crystal	symmetry	case	functional	remark	result
HgC4N2H4Br2	No. 12	(100) surface plane, d_slab = 6.0 Å	HSE12s	-	calculated band gap 3.0 eV
Cu2GePdSe4	No. 121	Sb-for-Se substitution, 1/16 substitution	GGA-PBEsol	-	substitution energy 0.5 eV
Ag2FePd9	No. 123	neutral Ag-on-Pd antisite defect (site 1 of 4), 24-atom supercell, referenced to the pure elements	GGA-PBEsol	-	formation energy 0.4 eV
AlCo6Mg3Si2	No. 71	-	WC	doubtful: it includes the strain energy of another functional's geometry	energy of mixing from Co2MgSi and Co2MgAl in the Fm-3m structure -21.62 meV/atom
Mo3VSeTe7	P3m1	neutral Mo vacancy (site 2 of 3), 36-atom cell	r2SCAN+rVV10	-	mean outward shift of the defect site's first shell of neighbours -0.058 Å; largest shift of a host atom 0.072 Å
SnTaW2	No. 40	-	r²SCAN	-	density of states within about 0.4 eV of the Fermi level 0.417 states/eV per atom; energy of mixing from W3Sn and Ta3Sn in the Pm-3n structure -76.05 meV/atom
RhRuTiZn	No. 216	(110) surface plane, d_slab = 10.6 Å	LDA	doubtful: it includes the strain energy of another functional's geometry	surface energy 2.4 J/m2
AlAs2B3P2	No. 156	neutral As vacancy (3-fold site), 32-atom supercell, referenced to the pure elements	r2SCAN+D4	doubtful: it includes the strain energy of another functional's geometry	formation energy 2.9 eV